Computed values

Crystal; Method; Hirshfeld charge on the less positive Si at the reaction site in the product [e]; Hirshfeld charge on the more positive Si at the reaction site in the product [e]
gas-phase insertion SiH(N(CH3)2)3 + SiF2 → CH3N(CH3)Si(N(CH3)2)(SiHF2)N(CH3)CH3; ωB97X-D3(BJ); 0.36; 0.37